An O atom (bonded to 3 Hf at 2.06 to 2.18 Å; 4.4 Å into the monoclinic HfO2(010) from the electrode's outer plane) in a stack of m-phase HfO2(010) film between TiN(001) contacts was studied in r²SCAN (remark: one small model of the interface; the stack has a lower, rebuilt form), where its Bader partial charge q of oxygen (ground state) equals -1.37 e and its number of extra electrons on the core-ionised atom in bands within approximately 1 eV of the Fermi level equals 0.00.
The hydrogen-magnesium pair (H(i)–Mg(Ti)) in anatase TiO2 (q = -1) was studied in r²SCAN, where its Bader effective charge of an individual O atom at a distance of 3.2 Å from the defect center equals -1.19 e, its Bader effective charge of an individual O atom at a distance of 3.3 Å from the defect center equals -1.18 e, its Bader effective charge of an individual Ti atom at a distance of 3.7 Å from the defect center equals 2.32 e, its Bader effective charge of an individual O atom at a distance of 4.2 Å from the defect center equals -1.18 e, its Bader effective charge of an individual Ti atom at a distance of 4.3 Å from the defect center equals 2.32 e and its Bader effective charge of an individual Ti atom at a distance of 4.5 Å from the defect center equals 2.31 e.
Within r2SCAN on r2SCAN+rVV10 geometries, an O atom (bonded to H and C, and to Ti of the surface; donating an H bond to O) of intact adsorbed acetylacetone (enol) on TiN(100) (clean surface) (surface coverage 0.86 nm⁻²) is found to have a ground-state partial charge on O from Bader analysis of -1.23 e, a QTAIM charge of O in the presence of the core hole, including the hole's charge of -0.80 e and a Bader electrons gained by the adsorbate upon core-hole creation (overestimates the charge transfer) of 0.49.
Within r²SCAN, Li on Hf's site in monoclinic HfO2 in P21/c (charge -3, atom: O with 2 Hf at 1.96 to 2.03 Å and 1 Li at 2.01 Å, 2.0 Å from the defect) is found to have a ground-state q_Bader(O) of -1.27 e and a change in O Bader charge relative to the perfect crystal of 0.02 e.
A surface O atom (bonded to H and Si, and to Al of the adsorbate; donating an H bond to O; 0.1 Å below the adsorbate-free surface's top heavy atom) beside the adsorbed product of the step O-H* + AlEt3 → O-AlEt2* + C2H6 on OH-terminated α-cristobalite SiO2(101) bearing 4.9 single Si–OH groups per square nanometer (surface coverage 0.61 nm⁻²) was studied in r2SCAN on r2SCAN+rVV10 geometries (remark: the product may have lower forms), where its ground-state partial charge on O from Bader analysis equals -1.53 e and its QTAIM charge of O in the presence of the core hole, including the hole's charge equals -0.94 e.
A surface O atom (bonded to 4 Mg, and to Ti of the adsorbate; 0.5 Å above the adsorbate-free surface's top heavy atom) beside intact adsorbed TiCl4 on MgO(100) (clean surface) (surface coverage 0.71 nm⁻²) was studied in r2SCAN on r2SCAN+rVV10 geometries (remark: a bond of the surface opens), where its ground-state partial charge on O from Bader analysis equals -1.32 e and its QTAIM charge of O in the presence of the core hole, including the hole's charge equals -0.83 e.
Within r2SCAN on r2SCAN+rVV10 geometries, a surface O atom (bonded to H and 2 Al, and to Hf of the adsorbate; donating an H bond to O; 1.4 Å below the adsorbate-free surface's top heavy atom) beside intact adsorbed HfCl4 on amorphous Al2O3 with 7.2 OH groups/nm² (surface coverage 0.90 nm⁻²) (remark: one small patch, and a learned potential made the glass; the surface is metastable, as it has a lower form; a bond of the surface opens) is found to have a ground-state partial charge on O from Bader analysis of -1.54 e and a QTAIM charge of O in the presence of the core hole, including the hole's charge of -0.95 e.
Within r²SCAN, interstitial H next to interstitial O in InGaZnO4 in P2/m (Ga and Zn ordered in rows, charge +1, on the O site with 1 Ga at 1.94 Å and 3 In at 2.21 to 2.23 Å) is found to have a mean Bader charge per atom for 2 O atoms lying 1.1 Å from the defect center of -0.71 e, a Bader effective charge of an individual O atom at a distance of 1.7 Å from the defect center of -1.33 e, a Bader effective charge of an individual Ga atom at a distance of 1.8 Å from the defect center of 1.94 e, a Bader effective charge of an individual In atom at a distance of 2.6 Å from the defect center of 1.93 e, a Bader effective charge of an individual O atom at a distance of 2.7 Å from the defect center of -1.30 e and a Bader effective charge of an individual O atom at a distance of 2.8 Å from the defect center of -1.29 e.
Within r²SCAN, the vacancy-fluorine pair (V(O)–F(O)) in ordered Hf0.5Zr0.5O2 in Pc (polar orthorhombic phase, alternating Hf and Zr (001) layers, charge state -3, one O site coordinated by 2 Hf (2.04–2.13 Å) and 1 Zr (2.17 Å), the other by 2 Zr (2.04–2.16 Å) and 1 Hf (2.13 Å)) is found to have a Bader effective charge of an individual O atom at a distance of 3.2 Å from the defect center of -1.37 e, a Bader effective charge of an individual O atom at a distance of 3.3 Å from the defect center of -1.30 e, a Bader effective charge of an individual Hf atom at a distance of 3.4 Å from the defect center of 2.66 e, a Bader effective charge of an individual O atom at a distance of 3.4 Å from the defect center of -1.35 e, a mean Bader charge per atom for 2 O atoms lying 3.5 Å from the defect center of -1.33 e and a Bader effective charge of an individual Hf atom at a distance of 3.5 Å from the defect center of 1.88 e.
Within r2SCAN on r2SCAN+rVV10 geometries, an O atom (bonded to 2 Si of the surface) of reacted RuO4 (split into O3Ru (on Ge and Si) and O (on Si)) on dimerized (100) surface of Si0.5Ge0.5 with (2×1) periodicity and one hydrogen atom adsorbed on each dimer atom (surface coverage 0.82 nm⁻²) (remark: one random arrangement of the alloy; other products may be lower) is found to have a ground-state partial charge on O from Bader analysis of -1.65 e, a QTAIM charge of O in the presence of the core hole, including the hole's charge of -0.98 e and a Bader electrons gained by the adsorbate upon core-hole creation (overestimates the charge transfer) of 0.30.
Within r2SCAN on r2SCAN+rVV10 geometries, a surface O atom (bonded to H and 2 La, and to Hf of the adsorbate; level with the adsorbate-free surface's top heavy atom) beside the adsorbed product of the step O-H* + O-Hf(NEtMe)3* → (O)2Hf(NEtMe)2* + HNEtMe (earlier: Hf(NEtMe)4 binds at O-H and loses NEtMe as HNEtMe) on hydroxylated hexagonal La2O3(0001), with 10.0 OH per nm² (coverage 0.83 per nm²) (remark: one of several forms of this termination; the surface is metastable, as it has a lower form; the product may have lower forms; a little less sure, as it converged slowly) is found to have a QTAIM charge of O in the presence of the core hole, including the hole's charge of -0.83 e.
Within r2SCAN on r2SCAN+rVV10 geometries, a surface O atom (bonded to Ir, and to C and Si of the adsorbate; 1.1 Å above the adsorbate-free surface's top heavy atom) beside reacted SiMe3(NMe2) (split into C4H12NSi (on Ir and O) and CH3 (on O)) on (2×2) phase of fcc-site O on Ir(111) at 1/4 ML coverage (surface coverage 0.98 nm⁻²) (remark: other products may be lower) is found to have a ground-state partial charge on O from Bader analysis of -1.34 e and a QTAIM charge of O in the presence of the core hole, including the hole's charge of -0.81 e.
Within r²SCAN, an O atom (bonded to 3 Al at 1.79 to 1.82 Å; 3.5 Å into the amorphous Al2O3 from the electrode's outer plane) in a stack of pair of W(110) electrodes separated by amorphous Al2O3 (remark: one small model of the interface; the stack has a lower, rebuilt form) is found to have a Bader partial charge q of oxygen (ground state) of -1.73 e and a number of extra electrons on the core-ionised atom in bands within approximately 1 eV of the Fermi level of 0.00.
Within r²SCAN, a tin-site vacancy (V(Sn)) in alpha-SnO (q = -2) is found to have a mean Bader charge per atom for 4 O atoms lying 2.5 Å from the defect center of -1.29 e, a mean Bader charge per atom for 4 Sn atoms lying 3.5 Å from the defect center of 1.32 e, a mean Bader charge per atom for 2 Sn atoms lying 3.7 Å from the defect center of 1.31 e and a mean Bader charge per atom for 6 Sn atoms lying 3.8 Å from the defect center of 1.31 e.
Antisite silicon on the hafnium sublattice (Si(Hf)) in HfSiO4 in I41/amd (charge 0, atom: O with 2 Si at 1.65 to 1.77 Å and 1 Hf at 2.16 Å, 1.8 Å from the defect) was studied in r²SCAN, where its ground-state q_Bader(O) equals -1.57 e and its change in O Bader charge relative to the perfect crystal equals -0.09 e.
Within r2SCAN on r2SCAN+rVV10 geometries, an O atom (bonded to H and C, and to Ti of the surface) of intact adsorbed EtOH on clean C54-TiSi2(001) (surface coverage 0.64 nm⁻²) (remark: the thin slab distorts; the surface is metastable, as it has a lower form) is found to have a ground-state partial charge on O from Bader analysis of -1.26 e, a QTAIM charge of O in the presence of the core hole, including the hole's charge of -1.19 e and a Bader electrons gained by the adsorbate upon core-hole creation (overestimates the charge transfer) of 0.49.